First-principles data

With HISS, we obtain for the (100) surface of CaPtPdGa2 in P4/nmm (6.1 Å film) an electron work function of 3.67 eV.

Calculations on the (110) surface of Co2C in Pnnm (12.2 Å film) with BEEF-vdW yield an electron work function of 4.57 eV.

With DFT (PBEsol), we obtain for a (110) film of Pd8ZnIn2 (about 12 Å thick (on the ordered crystal's own axes), with Hg for the outermost In) an electron work function of 4.75 eV.

With BEEF-vdW, we obtain for Sb substituting for Pt (site 3 of 4) in a sheet of Pt4S3Se5 (1 in 12) (remark: doubtful) an electron work function of 4.67 eV.

Calculations on a (10-10) slab of GaIn₂N₃ in P-3m1 (5.5 Å thin film) with DFT (PBEsol) yield an electron work function of 5.12 eV.

Calculations on a free-standing 2D crystal of NbZrHf₂S₈ in Pm (2L) with r2SCAN+D3(BJ) yield an electron work function of 5.52 eV.

Calculations on a film, in (110) orientation, of In₃PdSc₄ (approximately 9 Å thick, indexed in the ordered unit cell, with Tl on the outermost In sites) with HSE12s yield an electron work function of 3.74 eV.

Calculations on a (11-20) slab of SnZrScC in P6₃mc (8.3 Å thin film) with r2SCAN+SOC yield an electron work function of 3.30 eV.

Calculations on a (100) slab of PtRh₃ in I4/mmm (7.6 Å thin film) with vdW-DF-C09 yield an electron work function of 5.31 eV.

With HSE06 hybrid DFT, we obtain for a (101) slab of Rh₄MnTi₅ in P4/mmm (5.8 Å thin film) an electron work function of 3.68 eV.

Calculations on a (010) slab of Pd₅Mo in Cmmm (17.4 Å thin film) with r2SCAN+SOC yield an electron work function of 4.52 eV.

Calculations on a (100) slab of NbTi₄N₄ in I4/m (10.0 Å thin film) with r2SCAN meta-GGA yield an electron work function of 2.83 eV.